Computed values

At the r2SCAN level, tetragonal Y<sub>2</sub>MgSi<sub>2</sub> (space group P4/mbm) shows an Y-4d N(E<sub>F</sub>) per eV per Y atom of 0.49 and a Si-3p N(E<sub>F</sub>) per eV per Si atom of 0.15.
According to r2SCAN, La3Ru2Ga4 (space group C2/m) has an imaginary part of the dielectric constant due to interband transitions at 3 eV of 13 and an imaginary part of the dielectric constant due to interband transitions at 5 eV of 7.2.
At the r2SCAN+U level, CdCoTeO6 (space group P-31c) shows an EFG V<sub>zz</sub> (Cd) of -4.08 ×10²¹ V/m², a η of the EFG at Cd of 0.00, an EFG V<sub>zz</sub> (Co) of 14.5 ×10²¹ V/m², a η of the EFG at Co of 0.03, a magnitude of the Co quadrupole coupling constant of 148 MHz and a highest NQR transition frequency for Co of 31.6 MHz.
At the r2SCAN level, hexagonal Zr<sub>3</sub>RhPt<sub>2</sub>Zn<sub>3</sub> (space group P-62m) shows a Zr-4d N(E<sub>F</sub>) per eV per Zr atom of 1.01, a Rh-4d N(E<sub>F</sub>) per eV per Rh atom of 0.48, a Pt-5d N(E<sub>F</sub>) per eV per Pt atom of 0.17 and a Zn-3d N(E<sub>F</sub>) per eV per Zn atom of 0.011.
According to r2SCAN+rVV10, orthorhombic Cs<sub>3</sub>MoS<sub>4</sub> (space group Pnma) has an average Bader volume of Cs of 38.1 Å³, an average Bader volume of Mo of 15.4 Å³ and an average Bader volume of S of 36.3 Å³.
According to r2SCAN, Sr2AuIn2 (space group C2/m) has a plasma energy of 2.71 eV, an rms band velocity at the Fermi level of 3.76 ×10⁵ m/s, a bulk resistivity × electron mean free path of 28.4 ×10⁻¹⁶ Ω m², a min. plasma freq. of 1.72 eV, a highest plasma frequency ω<sub>p</sub> in any direction of 3.68 eV and a ρλ along the most favorable axis of 17.1 ×10⁻¹⁶ Ω m².
At the r2SCAN level, orthorhombic KY<sub>2</sub>AgS<sub>4</sub> (space group Cmcm) shows an average volume per atom of 24.0 Å³ per atom.
According to r2SCAN, rhombohedral Ca<sub>4</sub>Au<sub>3</sub> (space group R-3m) has a shear modulus of 16.2 GPa, an elastic modulus (E) of 43.2 GPa, a Poisson's ratio of 0.33, a theoretical density of 6.71 g cm⁻³, a modulus of hydrostatic compression of 42.4 GPa and a universal elastic anisotropy index of 0.26.
According to r2SCAN+U, monoclinic K<sub>4</sub>Mn<sub>2</sub>O<sub>7</sub> (space group C2/m) has an E above hull of 39 meV per atom and a theoretical density of 2.87 g cm⁻³.
At the HSE06 level, monoclinic LaZnFeSnO<sub>6</sub> (space group Pc) shows a computed smallest valence-to-conduction band separation at the same k-point of 3.96 eV and a computed band gap including spin-orbit coupling of 3.92 eV.
According to r2SCAN+U+rVV10, monoclinic CrSbI<sub>6</sub> (space group C2) has an effective electron mass at 9° to the [101] direction of 0.90 m0, an electron effective mass along b of 3.0 m0 and an effective electron mass at 8° to the [10−1] direction of 5.8 m0.
According to HSE06, orthorhombic C<sub>2</sub>H<sub>5</sub>Li<sub>2</sub>NO<sub>6</sub>S (space group Pna2<sub>1</sub>) has a computed band gap E<sub>g</sub> of 7.32 eV.